Calculated properties

According to r2SCAN, fcc Rh Σ3(111)[1-10] symmetrical tilt grain boundary with O solute (areal solute density 1/0.75 nm⁻²) (remark: this method missed its lab check) has a segregation energy from an interstitial site in bulk Rh (negative if bound) (most stable site) of -0.04 eV.